* oxidative attack of aqueous ClO⁻ on the Si–H bond of SiF3-H, 3 extra explicit H2O, [etchant] = 1 M, multistep oxidation pathway: ωB97M-V/C-PCM//B3LYP-D4 (remark: this method missed its lab check; the change with temperature is unreliable; only the oxidant's O transfer was searched, and its Cl transfer may be much faster) log10 of the reaction rate per bond in 1/s from the Eyring equation at 80 °C with 1 M etchant 2.9
* H:Si(001)-2×1, band of the bend of SiH bonded to two Si and Sn (mixed with the bend of SiH bonded to three Si; the higher in wavenumber of 2 such; one mode per cell) at the reacting site before the step H* + H* → H2(g) (at neighbouring atoms of two dimers in one row (Si-H and Sn-H)), simulation cell of 2.4 nm²: GGA-PBEsol harmonic vibrational wavenumber ν̃ 591 1/cm